Q: What does HSE06 ΔSCF on r²SCAN geometries give for Cu on In's site in zinc-blende InP [F-43m] (charge -2, atom: In with 4 P at 2.53 to 2.59 Å, 4.1 Å from the defect) (remark: such values missed their lab check, which had only other elements; one k-point can split like atoms by about 0.3 eV)?
A: The core-level In 3d binding-energy shift (relative to the perfect crystal) is -0.60 eV.

Task: estimate the HSE06 on r²SCAN geometries result for MgZnO2 in space group Pmc2₁ doped to 2.6×10²¹ cm⁻³ with W on the Zn sublattice (12.5% of sites) (chemically ordered alloy, neutral supercell dopants, host r2SCAN lattice constants, m site symmetry, SOC neglected) (remark: not checked against measurements; the host is distorted throughout the cell; another form is close in energy, and other methods may prefer it; the valence band edge is ill-defined).
Answer: calculated mean energy of the second-lowest majority-spin impurity band in the gap (above the valence band edge) 2.87 eV, calculated bottom of the second-lowest majority-spin impurity band in the gap (above the valence band edge) 2.81 eV, calculated top of the second-lowest majority-spin impurity band in the gap (above the valence band edge) 2.92 eV, filling of the second-lowest majority-spin impurity band in the gap 100 %, share on W of the second-lowest majority-spin impurity band in the gap 72 % and share on W's neighbors of the second-lowest majority-spin impurity band in the gap 15 %

Task: estimate the HSE06 (partly with r²SCAN force constants) + T-matrix result for Sb on the Al site in α-Al2O3 (charge-neutral) (remark: not checked against measurements).
Answer: lowest resonant phonon-scattering frequency (sharp or broad, from the scattering phase shifts) 3.8 THz

Q: What does r²SCAN on r²SCAN+rVV10 geometries give for a freestanding (210)-oriented brookite (Pbca) TiO2 film 4 cation layers thick (indexing cell 9.2 Å × 5.4 Å × 5.1 Å, HF uptake of 4 per 73 Å² per side) (remark: not checked against measurements; sensitive to the arrangement of H)?
A: The magnitude of the difference between its faces' vacuum levels is 0.00 eV.

Q: What does rev-vdW-DF2 give for the band of the antisymmetric Si-O stretch of O bonded to two Si (mixed with the O-C stretch of CH3 bonded to O; one mode per cell) at the reacting site after the step O-H* + SiPh(OMe)3 → O-SiPh(OMe)2* + MeOH on amorphous SiO2 surface carrying 4.1 × 10¹⁴ OH/cm² (computational cell 1.5 nm² in area) (remark: not checked against measurements; one small patch, and a learned potential made the glass; the product may have lower forms)?
A: The infrared intensity (per cell, field normal to the surface) is 230 km/mol.

Task: estimate the PBEsol on HSE06 geometries result for Pd on the Ga site in β-Ga2O3 [C2/m, no. 12] (charge 0, spin 1/2, on the Ga site with 6 O at a mean 2.00 Å, about C1 symmetry, nucleus: O with 3 Ga at 1.88 to 2.13 Å and 1 Pd at 2.00 Å, 2.0 Å from the atom with the most spin).
Answer: isotropic ¹⁷O hyperfine coupling a -10.2 MHz, axial ¹⁷O hyperfine coupling b (A∥ = a + 2b) -2.92 MHz and net spin on the atom (in its Voronoi cell) 0.013 electrons

Task: estimate the transition-state theory on PBEsol with r²SCAN+rVV10's prefactor result for a single Sn atom adsorbed on Ir(111) (remark: the same calculation in r2SCAN+rVV10 missed its lab check on barriers).
Answer: rate per path of hopping in the easiest direction (25 °C) 1.2e+10 s⁻¹ and rate per path of hopping in the easiest direction (100 °C) 3.2e+10 s⁻¹

Task: estimate the RPBE//rev-vdW-DF2 result for 1,3-CHD* → cyclo[CH2CHCHCHCHCH]* + H* on the Rh(100) surface (chd: 1,3-cyclohexadiene).
Answer: activation barrier from the adsorbed reactant 0.29 eV and energy of the transition state relative to the gas-phase reactant -0.72 eV

Q: What does HSE06 give for Ir on the Pb site in Pb2ZrTiO6 [R3m, no. 160] (substitutional site 3a, coordination number 9 with O ligands, mean bond length at the site 2.77 Å) (remark: a lower state may be missing)?
A: The zero phonon line (electron capture at charge 0) is 2.05 eV, the relaxation energy (electron capture at charge 0) is 0.92 eV, the mean phonon energy (electron capture at charge 0) is 61 meV, the lower bound on the Huang Rhys factor (electron capture at charge 0) is 15.1, the classical barrier to nonradiative capture (electron capture at charge 0) is 0.35 eV and the emission peak if radiative (electron capture at charge 0) is 1.13 eV.

Q: What does r²SCAN give for an O atom (bonded to 2 In and 1 Zn; 3.60 Å from the defect) at two interstitial H from a split H2 (charge 0; as one H on metal and a hydroxyl; the metals nearest to either H are In at 1.9 Å, Zn at 2.4 Å, Zn at 2.4 Å, Zn at 2.5 Å and Zn at 2.5 Å) in amorphous multicomponent oxide with In, Ga and Zn cations in a mole ratio of 2:1:2 (remark: not checked against measurements; a learned potential made the glass; with the core hole its sign may differ)?
A: The initial-state O 1s binding-energy shift (relative to its element's mean in the defect-free film) is -0.30 eV and the initial-state O 1s binding-energy shift (relative to the same atom without the defect) is 0.08 eV.

Task: estimate the r²SCAN+rVV10 with HSE06 band edges result for interstitial Ta in MgZnSe2 [P-4m2] (an ordered alloy) (remark: a lower state may be missing; spin-orbit coupling matters here, and is left out; less sure for a partly filled d or f shell; a charge may not be stable; an unsure finite-size correction; the host's gap may be too narrow).
Answer: transition level above valence band (+4/+3) 0.09 eV and transition level below conduction band (+4/+3) 2.85 eV

Task: estimate the LAK on r²SCAN geometries result for an O atom (bonded to 3 In and 1 Ga; 3.23 Å from the defect) at interstitial H (charge +1; as a hydroxyl; nearest metals Ga at 2.4 Å, In at 2.6 Å, Ga at 2.7 Å, Ga at 2.7 Å and In at 3.2 Å) in amorphous multicomponent oxide with In, Ga and Zn cations in a mole ratio of 3:2:1 (remark: such values missed their lab check; a learned potential made the glass).
Answer: quadrupole coupling C_Q of ¹⁷O 0.89 MHz